DFT results

crystal	symmetry	theory	lowest zone-center optical phonon frequency (negative if imaginary) [1/cm]	average κ_L at 300 K [W m-1 K-1]	basal-plane (⊥ c) lattice thermal conductivity at T = 300 K [W m-1 K-1]	lattice thermal conductivity parallel to c (300 K) [W m-1 K-1]	mean phonon thermal conductivity κ_ph at 300 K, excluding phonon-isotope scattering [W m-1 K-1]
strontium aluminosilicate	No. 147	GGA-PBEsol	105.0	6.045	6.830	4.475	6.061